We ran PET-MAD-S 1.6 (machine-learned potential) on BaSrCl4 (space group P4/mmm) and found that its volume is 31 Å³ per atom.